Relaxed structures from a DFT study of the etch step (*O)3Si(OH) + HF(g) + NH3(g) → (*O)3SiF + H2O(g) + NH3(g) (HF replacing OH, with NH3 as the proton's relay) on amorphous SiO2 with 2.1 OSiMe3 and 2.1 OH per nm²

They can include metastable forms, forms that only their symmetry keeps from distorting, and reference structures, such as a clean host or a free molecule. Many lattices were held, and may come from another functional. Learned potentials proposed many of the starting structures, and made any amorphous part.

A slab (9 C, 1 F, 40 H, 1 N, 60 O and 32 Si atoms), relaxed in r2SCAN+rVV10 with the first 34 atoms held:
143
Lattice="12.0481 0 0 -0.1842 12.0409 0 0 0 27.5" pbc="T T F"
H 6.495 8.504 6
H 1.397 2.37 6.221
H 5.891 4.253 6.189
H 11.44 11.547 6.235
O 0.269 11.591 6.618
O 0.771 2.226 6.933
O 8.161 3.645 7.092
H 10.633 4.226 7.212
Si 6.606 3.958 7.436
Si 6.571 8.685 7.449
Si 0.771 0.764 7.654
O 7.192 10.182 7.743
H 2.94 4.14 7.884
Si 9.444 3.98 8.027
O 5.941 2.668 8.148
O 7.549 7.546 8.092
O 5.076 8.57 8.086
O 2.237 0.405 8.21
O 6.488 5.182 8.481
O 9.145 0.083 8.704
O 11.695 0.874 8.784
O 9.067 5.368 8.81
O 3.884 10.753 8.875
O 9.703 2.679 8.951
Si 7.654 6.183 8.968
Si 7.948 10.878 9
Si 3.326 0.06 9.347
Si 10.2 1.178 9.301
Si 4.285 9.267 9.312
O 8.806 9.659 9.647
O 2.968 8.441 9.835
O 6.863 11.426 10.101
O 5.329 9.28 10.562
O 2.308 11.819 10.685
Si 3.003 4.294 9.331
O 3.003 5.891 9.461
O 4.471 1.163 9.663
Si 5.36 2.518 9.661
O 4.369 3.741 9.992
O 1.788 3.605 10.162
O 7.307 6.455 10.521
Si 2.857 7.021 10.574
O 6.543 2.643 10.772
O 10.337 1.095 10.908
Si 9.207 9.473 11.211
O 1.419 6.8 11.296
O 10.704 9.989 11.463
O 11.731 3.256 11.595
O 4.144 7.022 11.576
Si 1.297 3.315 11.682
O 9.016 7.96 11.718
Si 7.108 11.47 11.712
O 9.042 3.162 11.811
Si 4.982 8.391 11.908
Si 10.45 2.339 11.956
Si 7.591 2.444 11.991
Si 7.678 7.075 11.963
Si 1.999 0.3 12.128
O 7.911 0.865 12.058
O 8.201 10.367 12.088
O 1.986 1.933 12.226
O 0.309 11.844 12.333
O 6.41 7.958 12.522
O 1.703 4.578 12.658
O 5.872 11.242 12.736
Si 1.174 6.123 12.752
Si 11.418 10.615 12.767
O 3.966 9.231 12.854
O 7.999 5.946 13.055
O 11.709 6.165 13.335
O 0.31 9.398 13.293
O 2.735 11.617 13.263
O 10.729 1.793 13.445
O 7.022 2.802 13.468
O 1.957 7.17 13.75
O 10.344 11.225 13.825
Si 3.363 10.281 13.928
Si 1.148 8.487 14.328
Si 5.955 11.26 14.39
Si 10.216 0.659 14.478
Si 8.407 5.968 14.634
O 6.102 0.768 14.845
O 8.667 1.034 14.772
Si 7.284 1.864 14.786
O 9.702 6.945 14.834
H 4.344 3.383 14.918
Si 11.257 6.554 14.877
O 2.308 9.472 14.895
O 7.201 10.433 14.937
O 4.548 10.661 14.942
O 8.88 4.489 15.064
H 5.291 4.864 15.1
H 1.817 3.461 15.209
O 0.081 7.866 15.37
O 7.164 6.515 15.509
H 4.805 7.162 15.487
C 4.706 4.117 15.646
H 8.316 3.997 15.684
H 7.071 9.781 15.679
O 11.002 0.73 15.878
H 0.548 2.43 15.881
O 11.584 5.354 15.873
H 7.244 7.369 16.003
H 3.887 8.46 15.989
O 7.152 2.768 16.125
C 1.314 3.167 16.135
H 3.827 4.599 16.08
N 4.597 7.783 16.269
H 9.431 10.056 16.435
H 2.326 6.25 16.497
H 5.601 8.291 16.561
H 11.14 9.722 16.715
H 2.055 2.674 16.773
F 6.791 8.715 16.772
Si 5.779 3.304 16.932
H 4.498 1.183 16.983
Si 0.546 4.639 16.957
H 4.228 7.214 17.027
C 10.265 10.236 17.121
Si 10.748 0.011 17.36
C 1.853 5.898 17.419
H 8.34 0.449 17.641
C 4.94 1.848 17.729
H 6.91 5.343 17.754
H 0.937 11.953 17.824
H 1.417 6.764 17.926
H 9.263 1.874 18.121
H 2.622 5.462 18.068
H 10.01 9.758 18.074
C 9.247 0.782 18.155
H 10.794 3.471 18.156
C 6.389 4.499 18.216
C 0.249 0.319 18.345
H 5.656 1.267 18.319
H 4.146 2.178 18.407
C 11.569 4.189 18.438
H 0.422 1.387 18.501
H 5.56 4.895 18.811
H 11.074 5.075 18.847
H 7.078 4.006 18.909
H 9.168 0.476 19.204
H 0.119 3.74 19.237
H 0.006 11.88 19.327

A slab (9 C, 1 F, 40 H, 1 N, 60 O and 32 Si atoms), relaxed in r2SCAN+rVV10 with the first 34 atoms held:
143
Lattice="12.0481 0 0 -0.1842 12.0409 0 0 0 27.5" pbc="T T F"
H 6.495 8.504 6
H 1.397 2.37 6.221
H 5.891 4.253 6.189
H 11.44 11.547 6.235
O 0.269 11.591 6.618
O 0.771 2.226 6.933
O 8.161 3.645 7.092
H 10.633 4.226 7.212
Si 6.606 3.958 7.436
Si 6.571 8.685 7.449
Si 0.771 0.764 7.654
O 7.192 10.182 7.743
H 2.94 4.14 7.884
Si 9.444 3.98 8.027
O 5.941 2.668 8.148
O 7.549 7.546 8.092
O 5.076 8.57 8.086
O 2.237 0.405 8.21
O 6.488 5.182 8.481
O 9.145 0.083 8.704
O 11.695 0.874 8.784
O 9.067 5.368 8.81
O 3.884 10.753 8.875
O 9.703 2.679 8.951
Si 7.654 6.183 8.968
Si 7.948 10.878 9
Si 3.326 0.06 9.347
Si 10.2 1.178 9.301
Si 4.285 9.267 9.312
O 8.806 9.659 9.647
O 2.968 8.441 9.835
O 6.863 11.426 10.101
O 5.329 9.28 10.562
O 2.308 11.819 10.685
Si 3.016 4.296 9.328
O 3.042 5.892 9.456
O 4.473 1.164 9.658
Si 5.367 2.512 9.667
O 4.381 3.743 10.004
O 1.8 3.607 10.152
O 7.302 6.458 10.515
Si 2.86 7.022 10.565
O 6.532 2.63 10.804
O 10.346 1.095 10.904
O 1.41 6.778 11.248
Si 9.19 9.465 11.214
O 10.675 10.01 11.45
O 11.727 3.27 11.558
O 4.143 7.028 11.577
Si 1.29 3.313 11.666
O 9.015 7.953 11.736
Si 7.093 11.482 11.708
O 9.044 3.157 11.787
Si 10.457 2.346 11.943
Si 4.979 8.403 11.931
O 7.952 0.853 12.047
Si 7.61 2.425 12.005
Si 7.672 7.064 11.963
Si 2.005 0.292 12.135
O 8.156 10.339 12.107
O 1.98 1.935 12.217
O 0.308 11.841 12.322
H 4.739 4.999 12.504
O 6.424 7.969 12.506
O 1.694 4.583 12.64
Si 1.146 6.133 12.715
Si 11.422 10.61 12.749
O 5.84 11.321 12.714
O 3.973 9.265 12.851
O 7.952 5.891 13.015
O 11.672 6.167 13.268
O 0.284 9.375 13.261
O 2.733 11.617 13.267
O 10.77 1.801 13.424
O 7.059 2.778 13.494
N 4.702 4.713 13.479
H 5.474 4.068 13.648
H 3.826 4.218 13.615
O 1.921 7.175 13.705
O 10.337 11.217 13.807
Si 3.363 10.278 13.961
H 4.799 5.831 14.253
Si 1.139 8.487 14.315
H 7.853 10.165 14.25
Si 5.936 11.313 14.374
Si 10.283 0.666 14.469
Si 8.487 5.703 14.548
O 9.211 4.243 14.613
O 8.736 1.005 14.774
Si 11.241 6.535 14.823
F 4.952 6.719 14.847
O 9.66 6.82 14.84
O 6.187 0.788 14.91
Si 7.378 1.888 14.859
O 2.265 9.495 14.876
O 7.154 10.385 14.877
O 4.543 10.734 14.942
H 2.017 3.5 15.192
H 9.96 4.179 15.22
H 6.446 6.312 15.348
O 0.029 7.858 15.319
O 7.291 5.863 15.595
O 11.141 0.739 15.822
H 0.688 2.51 15.812
O 11.609 5.294 15.778
C 1.458 3.234 16.095
O 7.317 2.788 16.163
H 10.527 9.661 16.169
H 2.584 6.299 16.335
H 4.36 3.419 16.389
H 9.017 10.448 16.647
H 2.151 2.738 16.78
H 5.093 4.967 16.842
Si 0.702 4.743 16.87
C 10.059 10.278 16.939
H 1.221 11.029 16.894
C 4.91 3.943 17.177
C 1.953 6.075 17.203
Si 10.964 11.874 17.23
H 1.464 7.002 17.518
Si 6.484 3.041 17.576
H 5.405 0.813 17.669
C 0.697 11.591 17.673
H 1.408 0.499 17.813
H 10.044 9.689 17.863
H 2.623 5.763 18.009
H 9.354 1.274 18.107
H 10.93 3.685 18.141
H 4.257 3.982 18.055
H 7.886 4.965 18.162
C 6.077 1.38 18.32
C 11.784 4.318 18.4
H 6.973 0.772 18.482
C 10.254 0.82 18.533
H 0.782 11.024 18.605
C 7.595 4.043 18.674
H 8.501 3.492 18.944
H 11.392 5.217 18.886
H 10.868 1.62 18.952
H 0.345 3.779 19.132
H 5.582 1.498 19.29
H 9.939 0.175 19.36
H 7.086 4.319 19.603

A slab (9 C, 36 H, 60 O and 32 Si atoms), relaxed in r2SCAN+rVV10 with the first 34 atoms held:
137
Lattice="12.0481 0 0 -0.1842 12.0409 0 0 0 27.5" pbc="T T F"
H 6.495 8.504 6
H 1.397 2.37 6.221
H 5.891 4.253 6.189
H 11.44 11.547 6.235
O 0.269 11.591 6.618
O 0.771 2.226 6.933
O 8.161 3.645 7.092
H 10.633 4.226 7.212
Si 6.606 3.958 7.436
Si 6.571 8.685 7.449
Si 0.771 0.764 7.654
O 7.192 10.182 7.743
H 2.94 4.14 7.884
Si 9.444 3.98 8.027
O 5.941 2.668 8.148
O 7.549 7.546 8.092
O 5.076 8.57 8.086
O 2.237 0.405 8.21
O 6.488 5.182 8.481
O 9.145 0.083 8.704
O 11.695 0.874 8.784
O 9.067 5.368 8.81
O 3.884 10.753 8.875
O 9.703 2.679 8.951
Si 7.654 6.183 8.968
Si 7.948 10.878 9
Si 3.326 0.06 9.347
Si 10.2 1.178 9.301
Si 4.285 9.267 9.312
O 8.806 9.659 9.647
O 2.968 8.441 9.835
O 6.863 11.426 10.101
O 5.329 9.28 10.562
O 2.308 11.819 10.685
Si 3.014 4.295 9.33
O 3.027 5.893 9.457
O 4.474 1.161 9.66
Si 5.365 2.514 9.667
O 4.378 3.741 9.993
O 1.798 3.609 10.158
O 7.302 6.467 10.514
Si 2.862 7.02 10.569
O 6.537 2.625 10.793
O 10.346 1.097 10.906
Si 9.184 9.472 11.216
O 1.415 6.794 11.269
O 10.671 10.008 11.46
O 11.728 3.273 11.569
O 4.137 7.032 11.585
Si 1.295 3.319 11.675
O 9.002 7.964 11.747
Si 7.093 11.496 11.706
O 9.042 3.167 11.79
Si 10.453 2.354 11.94
Si 4.976 8.397 11.92
O 7.951 0.863 12.049
Si 7.6 2.439 12.008
Si 7.666 7.064 11.963
Si 2.001 0.297 12.131
O 8.153 10.35 12.108
O 1.97 1.932 12.22
O 0.308 11.838 12.331
O 6.408 7.949 12.531
O 1.691 4.583 12.651
Si 1.164 6.129 12.729
O 5.839 11.331 12.715
Si 11.416 10.612 12.757
O 3.989 9.252 12.873
O 7.978 5.901 13.02
O 11.688 6.173 13.292
O 0.274 9.377 13.28
O 2.732 11.615 13.262
O 10.755 1.808 13.426
O 7.062 2.786 13.497
O 1.93 7.177 13.729
O 10.333 11.22 13.818
Si 3.363 10.285 13.956
Si 1.139 8.491 14.323
H 7.895 10.255 14.302
Si 5.931 11.319 14.372
Si 10.269 0.675 14.469
Si 8.517 5.706 14.536
O 9.196 4.239 14.648
O 8.719 0.997 14.78
Si 7.364 1.899 14.849
Si 11.257 6.542 14.84
O 9.672 6.832 14.847
O 6.183 0.785 14.92
O 2.272 9.497 14.879
O 7.124 10.348 14.874
O 4.542 10.731 14.946
H 2.032 3.519 15.232
H 9.942 4.176 15.259
O 0.041 7.864 15.345
O 7.306 5.878 15.601
H 6.847 6.723 15.6
O 11.12 0.752 15.829
H 0.699 2.516 15.826
O 11.595 5.301 15.807
C 1.46 3.244 16.124
O 7.314 2.783 16.17
H 10.457 9.665 16.159
H 4.386 3.503 16.406
H 2.526 6.313 16.37
H 8.986 10.494 16.686
H 2.146 2.747 16.816
H 1.206 10.966 16.774
Si 0.681 4.737 16.899
C 10.03 10.29 16.947
H 5.167 4.99 16.954
C 4.938 3.959 17.233
Si 10.986 11.862 17.216
C 1.922 6.076 17.251
H 5.355 0.8 17.635
Si 6.489 2.999 17.587
H 1.432 6.995 17.586
C 0.729 11.533 17.578
H 1.469 0.426 17.701
H 10.027 9.696 17.867
H 2.611 5.754 18.038
H 4.279 3.974 18.107
H 9.415 1.211 18.239
H 10.905 3.676 18.165
H 7.953 4.864 18.231
C 6.053 1.329 18.292
H 6.936 0.696 18.417
C 11.754 4.316 18.423
H 0.841 10.954 18.501
C 10.365 0.791 18.585
C 7.621 3.943 18.72
H 10.989 1.613 18.941
H 11.354 5.218 18.895
H 8.506 3.36 18.989
H 0.311 3.788 19.166
H 5.578 1.432 19.273
H 10.149 0.142 19.44
H 7.111 4.219 19.649
